DFT results

compound, space group, method, result
InCsSe₂, "I4̄m2, No. 119", DFT-PBEsol, elastic stiffness constant C13 19.20 GPa; elastic stiffness constant C33 45.34 GPa; elastic stiffness constant C44 17.94 GPa; Hill-averaged Poisson ratio 0.268; longitudinal sound velocity v_l (polycrystalline) 3.116 km s⁻¹; isotropic aggregate V_S 1.755 km s⁻¹
CuAgRb₂Te₂, "P6̄m2, No. 187", DFT-PBEsol, elastic stiffness constant C13 11.21 GPa; elastic stiffness constant C33 32.22 GPa; elastic stiffness constant C44 12.62 GPa; Hill-averaged Poisson ratio 0.259; longitudinal sound velocity v_l (polycrystalline) 3.159 km s⁻¹; isotropic aggregate V_S 1.802 km s⁻¹
Co₅Rh, "P4/mmm, No. 123", DFT-PBEsol, elastic stiffness constant C13 203.8 GPa; elastic stiffness constant C33 300.5 GPa; elastic stiffness constant C44 166.8 GPa; largest local magnetic moment (spin contribution) 1.713 μ_B; Hill-averaged Poisson ratio 0.297; longitudinal sound velocity v_l (polycrystalline) 6.255 km s⁻¹
BiRbTe₂, "R3̄m, No. 166", DFT-PBEsol, elastic stiffness constant C13 19.68 GPa; elastic stiffness constant C33 44.60 GPa; elastic stiffness constant C44 18.87 GPa; Hill-averaged Poisson ratio 0.270; longitudinal sound velocity v_l (polycrystalline) 2.821 km s⁻¹; isotropic aggregate V_S 1.583 km s⁻¹
GaIn₅P₆, "P31m, No. 157", DFT-PBEsol, elastic stiffness constant C13 37.09 GPa; elastic stiffness constant C33 138.1 GPa; elastic stiffness constant C44 28.41 GPa; Hill-averaged Poisson ratio 0.287; empirically estimated Vickers hardness 5.177 GPa; longitudinal sound velocity v_l (polycrystalline) 4.942 km s⁻¹
IrGe, "R3̄m, No. 166", DFT-PBEsol, "elastic stiffness constant C13 138.3 GPa; elastic stiffness constant C33 261.4 GPa; elastic stiffness constant C44 61.72 GPa; unscreened plasma energy averaged over polarisation directions 6.282 eV; basal-plane Drude plasma energy ħω_p 7.151 eV; ħω_p,c 4.015 eV"
Pb₂TeI₂, "R3̄m, No. 166", optB88-vdW, elastic stiffness constant C13 12.84 GPa; elastic stiffness constant C33 24.40 GPa; elastic stiffness constant C44 9.99 GPa; Hill-averaged Poisson ratio 0.281
AgPt₂Zr, "I4/mmm, No. 139", DFT-PBEsol, "elastic stiffness constant C13 170.6 GPa; elastic stiffness constant C33 311.9 GPa; elastic stiffness constant C44 108.3 GPa; unscreened plasma energy averaged over polarisation directions 4.651 eV; basal-plane Drude plasma energy ħω_p 4.216 eV; ħω_p,c 5.417 eV"